CsMn2AsS (I4mm); r²SCAN+rVV10; theoretical band gap: 0.84 eV
CoTeBr (P3m1); hybrid DFT (HSE06); theoretical least direct gap: 2.37 eV
NaSr2LaSe4 (Cmmm); DFT (r2SCAN); magnetic moment: 0.00 μB/atom
NaPdBr3 (R-3); r²SCAN+rVV10; density: 4.67 g/cm³; energy above competing phases: 92 meV/atom; cohesive energy: 2.87 eV/atom
HgReCl6 (C2); r²SCAN+rVV10; volume: 26.0 Å³/atom
TiCo2Pd (P4/mmm); DFT (r2SCAN); volume: 12.8 Å³/atom
Na2CdSnSe4 (I-42m); r²SCAN+rVV10; volume: 30.1 Å³/atom
CuF2·2H2O (C2/m); r²SCAN+rVV10; magnetic moment: 0.00 μB/atom